First-principles data

At the harmonic transition-state theory on rev-vdW-DF2 level, CH₃OH(ad) → CH₃O(ad) + H(ad) on EtCp/Ir(211) (EtCp precoverage 1.6 × 10¹⁴ cm⁻²) (1.82 nm² cell) (remark: this method missed its lab check on clean surfaces' barriers) shows a log10 of the forward rate constant in s⁻¹ at 200 °C of 10.5, a log10 of the forward rate constant in s⁻¹ at 300 °C of 10.9, a log10 of the forward rate constant in s⁻¹ at 400 °C of 11.2 and a base-10 logarithm of the per-site reverse rate constant in s⁻¹ at 300 °C and unit coverages of 3.1.
At the harmonic transition-state theory on RPBE//rev-vdW-DF2 level, the elementary step Al(acac)(CH₃)₂* → Al(acac)(CH₃)* + CH₃* on the molybdenum (111) surface (acac: acetylacetonate) shows a log10 of the forward rate constant in s⁻¹ at 200 °C of 8.0, a log10 of the forward rate constant in s⁻¹ at 300 °C of 9.0, a log10 of the forward rate constant in s⁻¹ at 400 °C of 9.7 and a log10 of the reactive sticking probability at 300 °C of -1.0.
According to harmonic transition-state theory on optB88-vdW//rev-vdW-DF2, the reaction Cu(P(CH3)3)(acac)* → Cu(CH3C(O)CHC(CH2)O)(P(CH3)3)* + H* on Al-terminated θ-CuAl2(001) precovered with 2.7 CH3CH(CH2)CH3 per nm² (1.83 nm² cell, acac: acetylacetonate) (remark: the same calculation in rev-vdW-DF2 missed its lab check on clean surfaces' barriers; the surface itself rearranges; a bond is so stretched that an adsorbate may be little more than its pieces; the layer rearranges into a higher form than its reference, and a lower one may exist; an adsorbed state may be short-lived; it may split as it lands; the search may have missed a lower arrangement of the layer; may be too fast, as any rise to the separated fragments isn't counted) has a log10 of the forward rate constant in s⁻¹ at 200 °C of -4.4, a log10 of the forward rate constant in s⁻¹ at 300 °C of -1.3 and a log10 of the forward rate constant in s⁻¹ at 400 °C of 0.8.
At the harmonic transition-state theory on rev-vdW-DF2 level, the reaction Al(Me-amd)(C2H5)2* → Al(Me-amd)(C2H5)* + C2H5* on Al/Cu-terminated η2-CuAl(001) (axes b < c < a) (Me-amd: N,N'-dimethylacetamidinate) (remark: this method missed its lab check on barriers; no saddle was found on the path) shows a log10 of the forward rate constant in s⁻¹ at 200 °C of 10.8, a log10 of the forward rate constant in s⁻¹ at 300 °C of 11.5, a log10 of the forward rate constant in s⁻¹ at 400 °C of 12.0, a base-10 logarithm of the per-site reverse rate constant in s⁻¹ at 300 °C and unit coverages of 2.2 and a log10 of the reactive sticking probability at 300 °C of 0.0.
According to harmonic transition-state theory on optB88-vdW//rev-vdW-DF2, Rh(c-CH₂CHCHCHCHCH)* → Rh* + c-CH₂CHCHCHCHCH* on Rh(100) (remark: the same calculation in rev-vdW-DF2 missed its lab check on barriers; a bond is so stretched that an adsorbate may be little more than its pieces) has a log10 of the forward rate constant in s⁻¹ at 200 °C of 9.7, a log10 of the forward rate constant in s⁻¹ at 300 °C of 10.2 and a log10 of the forward rate constant in s⁻¹ at 400 °C of 10.6.
According to harmonic transition-state theory on rev-vdW-DF2, AlI₃* dissociation to AlI₂* and I* on the Al/Ni-terminated NiAl(110) surface at a preadsorbed CH₂CHCH₂ coverage of 3.2 nm⁻² (0.94 nm² cell) (remark: this method missed its lab check on clean surfaces' barriers; the layer rearranges into a higher form than its reference, and a lower one may exist; the surface itself rearranges; may be too fast, as any rise to the separated fragments isn't counted) has a log10 of the forward rate constant in s⁻¹ at 200 °C of 8.3, a log10 of the forward rate constant in s⁻¹ at 300 °C of 9.0 and a log10 of the forward rate constant in s⁻¹ at 400 °C of 9.5.
According to harmonic transition-state theory on optB88-vdW//rev-vdW-DF2, the reaction Al(CH3)2Cl* → Al(CH3)Cl* + CH3* on Al-terminated RuAl(100) precovered with 2.5 (EtCp) per nm² (1.61 nm² cell) (remark: the same calculation in rev-vdW-DF2 missed its lab check on clean surfaces' barriers; the barrier may be too high, as the path starts above the reactants' lowest state; the saddle has no imaginary mode on a rigid slab; the layer rearranges into a higher form than its reference, and a lower one may exist; the search may have missed a lower arrangement of the layer; may be too fast, as any rise to the separated fragments isn't counted) has a log10 of the forward rate constant in s⁻¹ at 200 °C of 3.6, a log10 of the forward rate constant in s⁻¹ at 300 °C of 5.2, a log10 of the forward rate constant in s⁻¹ at 400 °C of 6.3 and a common logarithm of the reaction probability per surface collision from the gas phase at 300 °C, layer blocking not included of -7.3.
According to harmonic transition-state theory on RPBE//rev-vdW-DF2, the reaction Al(CH3CH(CH2)CH3)2(iPr-amd)* → Al(CH3CH(CH2)CH3)2* + iPr-amd* on Al-terminated Ni2Al3(10-11) (iPr-amd: N,N'-diisopropylacetamidinate) (remark: the barrier may be far too high, as the path may not begin at the reactant's lowest pose; the reactant is unbound in this method, so this means little) has a log10 of the forward rate constant in s⁻¹ at 200 °C of 10.9, a log10 of the forward rate constant in s⁻¹ at 300 °C of 11.5 and a log10 of the forward rate constant in s⁻¹ at 400 °C of 11.9.